r²SCAN gives an O atom (bonded to 1 In and 3 Zn; 2.55 Å from the defect) at an O vacancy (charge 0; the missing O was bonded to 1 In and 3 Zn; nearest metals In at 1.4 Å, Zn at 1.7 Å, Zn at 2.1 Å, Zn at 2.4 Å and Ga at 3.7 Å) in a-InGaZnO<sub>4</sub> cooled at a rate of 270 × 10¹² K/s (remark: such values missed their lab check; a learned potential made the glass) a C_Q (e²qQ/h) of ¹⁷O of 4.20 MHz and an asymmetry η<sub>Q</sub> of the quadrupole coupling tensor of 0.39.